First-principles data

| formula | space group | theory | remark | energy of formation [eV/atom] | observed |
|---|---|---|---|---|---|
| Cs$_2$BaPbBr$_6$ | No. 123 | LDA | doubtful: it includes the strain energy of another functional's geometry | -1.82 | - |
| Sr$_2$TiPbO$_6$ | No. 225 | MACE-MPA-0 (machine-learned potential) | - | -2.52 | - |
| AuCu | P-6m2 | PBE+D3(BJ) | doubtful: it includes the strain energy of another functional's geometry | 0.06 | AuCu (phase not stated): formation enthalpy -4.46 kcal/mol, or -0.0967 eV/atom (298.15 K) |
| ordered Ta$_{0.5}$Nb$_{0.5}$C | No. 174 | PBE | - | -0.14 | - |
| ordered HTa$_{0.5}$Nb$_{0.5}$O$_3$ | No. 148 | LDA | - | -2.38 | - |
| lithium gallium selenide | No. 40 | PBE | - | -0.87 | - |
| TaVO$_5$ | No. 26 | r²SCAN | - | -2.69 | - |
| InGaAlSb$_3$ | No. 156 | PET-MAD-S 1.6 (machine-learned potential) | - | -0.23 | - |
| SiO2 | Pccn | PBE | doubtful: it includes the strain energy of another functional's geometry | -2.78 | SiO2 (alpha, P3121): formation enthalpy -910.94 kJ/mol (298 K) |
| Ti$_2$PbSnO$_6$ | No. 25 | PBEsol | - | -1.75 | - |
| Ag$_5$CuBi$_2$ | No. 25 | PW91 | - | 0.10 | - |
| Zr$_3$GeO$_8$ | No. 71 | SevenNet-l3i5 (machine-learned potential) | - | -2.82 | - |
| Ba$_3$Ti$_2$SnO$_9$ | No. 65 | r²SCAN | - | -3.09 | - |
| Mg$_5$ZnTe$_6$ | No. 157 | PBE | doubtful: it includes the strain energy of another functional's geometry | -0.76 | - |
| GaAlNSb | No. 25 | PBE | - | -0.14 | - |
| ordered InP$_{0.25}$As$_{0.5}$Sb$_{0.25}$ | No. 121 | PBEsol | - | -0.16 | - |